At the r2SCAN level, the (001) face of ZrRhIr2Au2 (space group C2/m, no. 12) shows a r2SCAN molecular adsorption energy of H2O of -0.25 eV.

According to revTPSS, the point defect H(i) in ScZrN2 (space group I4_1/amd, no. 141) (remark: in a cell of 16 atoms) has a binding energy of a single interstitial H atom of -1.53 eV and a ΔV on adding one H atom of 3.2 Å3.

According to r2SCAN, Li3Ti3Mo4Si4N16 (space group P3m1) has a volume of 10 Å^3/atom.

According to r2SCAN, Ba(O2)4 (space group I41/a) has a magnetization M of 0.7 μ_B/atom.

At the HSE06 level, Mg11Ga18S36 (space group P1, no. 1) shows a volume of 24 Å^3/atom.

According to r2SCAN, Be4ThN4 (space group P4_2/mmc, no. 131) has a density ρ of 6.22 g/cm^3, a decomposition energy (negative if stable) of 50 meV per atom and a cohesive energy of the solid of 5.79 eV/atom.

At the r2SCAN level, Co15AuGa16 (space group Fm-3m, no. 225) shows a density ρ of 9.49 g/cm^3, a decomposition energy (negative if stable) of 31 meV per atom, a cohesive energy of the solid of 3.90 eV/atom and a D(EF) of 0.23 per eV per atom.

At the r2SCAN+rVV10 level, Cu15Sn16Br (space group R-3m) shows a magnetization M of 0.0 μ_B/atom.

At the HSE06, as a correction to r2SCAN+rVV10 level, the (0001) face of Ca2Hg5Cd5O10(OH)2Cl2 (space group R3m, no. 160) shows an IP_HSE06 of 8.68 eV and a HSE06 electron affinity of the most stable surface of 6.28 eV.

According to r2SCAN+rVV10, Cu(NO3)2 (space group P2_1/c, no. 14) has a modulus of rigidity (G) of 8 GPa and a Young's modulus of 20 GPa.

At the r2SCAN level, Ce6UO15 (space group P3m1, no. 156) shows a B0 of 162 GPa.

At the r2SCAN level, the (10-10) face of Hf2WC3 (space group P6_3/mmc, no. 194) shows an E_vac − EF of 3.8 eV.